Calculations on the (101) facet of CaSi2 (I41/amd, No. 141) (outermost layer Ca, subsurface Si) with DFT (r2SCAN) yield a γ_surf of 0.8 J/m2.
Calculations on the (100) facet of α-Sr2GeN2 (outermost layer Ge, subsurface N) with DFT (r2SCAN) yield a γ_surf of 1.0 J/m2.
Calculations on the (100) facet of Y2(CN2)3 (C2/m, No. 12) (outermost layer N, subsurface C) with DFT (r2SCAN) yield a γ_surf of 0.5 J/m2.
With DFT (r2SCAN), we obtain for the (10-11) surface of Ba2NH (R-3m) (ending in half a plane of H over Ba) a γ_surf of 0.5 J/m2.
Calculations on the (103) facet of Magnéli phase V7O13 (outermost layer 2 O, subsurface O, O and O) with DFT (r2SCAN) yield a γ_surf of 0.8 J/m2.
Calculations on the (010) facet of Cs2Hg3I8·H2O (Cm, No. 8) (outermost layer HgI, subsurface I) with r²SCAN+rVV10 yield a γ_surf of 0.2 J/m2.
Calculations on the (01-18) facet of delafossite CuAlO2 (R-3m, No. 166) (outermost layer O, subsurface CuAl) with DFT (r2SCAN) yield a γ_surf of 1.8 J/m2.
With DFT (r2SCAN), we obtain for the (100) facet of anti-rutile Ti2N (outermost layer Ti, subsurface N) a γ_surf of 3.0 J/m2.
With DFT (r2SCAN), we obtain for the (103) facet of Mg7Zr (I4/mmm, No. 139) (outermost layer half a plane of Mg, subsurface Mg and Mg) a γ_surf of 1.1 J/m2.
With DFT (r2SCAN), we obtain for the (001) surface of MnB (Cmcm) (ending in MnB over MnB) a γ_surf of 2.9 J/m2.
With DFT (r2SCAN), we obtain for the (21-30) facet of BaTaS3 (P63/mmc, No. 194) (outermost layer half a plane of S, subsurface S (out of BaS), Ba (out of BaS), half a plane of S and 2 Ta) a γ_surf of 0.3 J/m2.
Calculations on the (100) facet of NaErCl4 (P2/c, No. 13) (outermost layer half a plane of Na, subsurface Cl) with r²SCAN+rVV10 yield a γ_surf of 0.3 J/m2.
With DFT (r2SCAN), we obtain for the (100) facet of Sc3MgRh2 (P4/mmm, No. 123) (outermost layer half a plane of Sc, subsurface MgRh2) a γ_surf of 1.5 J/m2.
With DFT (r2SCAN), we obtain for the (110) facet of GdB12 (Fm-3m, No. 225) (outermost layer half a plane of GdB2, subsurface 5 B) a γ_surf of 2.9 J/m2.
With r²SCAN+rVV10, we obtain for the (021) facet of LaI3 (Cmcm, No. 63) (outermost layer I, subsurface La) a γ_surf of 0.2 J/m2.
With DFT (r2SCAN), we obtain for the (100) facet of Heusler Ni2NbGa (Fm-3m, No. 225) (outermost layer half a plane of Ni, subsurface NbGa) a γ_surf of 2.5 J/m2.
With DFT (r2SCAN), we obtain for the (100) facet of Y2Ni2In (P4/mbm, No. 127) (outermost layer Y, subsurface Ni) a γ_surf of 1.4 J/m2.
With DFT (r2SCAN), we obtain for the (10-1) surface of Ca3Ga2P4 (C2/c) (ending in Ga over CaP) a γ_surf of 0.6 J/m2.
With r²SCAN+rVV10, we obtain for the (100) facet of ordered In0.75Ga0.25Sb (P-43m, No. 215) (outermost layer half a plane of In, subsurface 2 Sb) a γ_surf of 0.7 J/m2.
Calculations on the (130) surface of BaLa2Te4 (Cmcm) (ending in BaTe over 2 Te) with r²SCAN+rVV10 yield a γ_surf of 0.5 J/m2.
With DFT (r2SCAN), we obtain for the (010) facet of KH2PO2 (C2/c, No. 15) (outermost layer 2 H, subsurface K) a γ_surf of 0.2 J/m2.
Calculations on the (-121) facet of Cs(C2HO4)(C2H2O4)·2H2O (P-1, No. 2) (outermost layer O, subsurface O and H) with r²SCAN+rVV10 yield a γ_surf of 0.3 J/m2.
Calculations on the (111) surface of Zr2TiAl (Fm-3m) (ending in half a plane of Al over Zr) with DFT (r2SCAN) yield a γ_surf of 1.9 J/m2.
Calculations on the (11-2) facet of SrInF5 (C2/c, No. 15) (outermost layer F, subsurface F and F) with DFT (r2SCAN) yield a γ_surf of 0.4 J/m2.
Calculations on the (100) facet of SrNiGe3 (I4mm, No. 107) (outermost layer SrNiGe3, subsurface SrNiGe3) with DFT (r2SCAN) yield a γ_surf of 0.8 J/m2.
Calculations on the (11-22) facet of Al2(HPO3)3 (P63/m, No. 176) (outermost layer H, subsurface 2 O (out of PO3), Al2HPO2 (out of Al2HP2O2), O, P (out of Al2HP2O2), PO (out of PO3), H and 2 O) with DFT (r2SCAN) yield a γ_surf of 0.4 J/m2.
Calculations on the (101) facet of Ni2RhS4 (Imma, No. 74) (outermost layer half a plane of Ni, subsurface Ni and 3 S) with DFT (r2SCAN) yield a γ_surf of 0.9 J/m2.
Calculations on the (12-1) surface of Y3VO5(OH)3 (P21/m) (ending in H (out of O3H2) over OH, O3H (out of O3H2) and VO) with r²SCAN+U yield a γ_surf of 0.8 J/m2.
Calculations on the (110) surface of La2Cu2In (P4/mbm) (ending in half a plane of In over La) with DFT (r2SCAN) yield a γ_surf of 1.1 J/m2.
Calculations on the (10-2) facet of ordered Hf0.75Ti0.25O2 (P-1, No. 2) (outermost layer 5 O, subsurface Hf2O) with DFT (r2SCAN) yield a γ_surf of 1.6 J/m2.
With DFT (r2SCAN), we obtain for the (10-11) facet of Zr2V3Ru (P63/mmc, No. 194) (outermost layer half a plane of Ru, subsurface ZrV) a γ_surf of 2.5 J/m2.
With r²SCAN+U, we obtain for the (010) facet of BaCoP2O7 (P-1, No. 2) (outermost layer O, subsurface O and O) a γ_surf of 0.4 J/m2.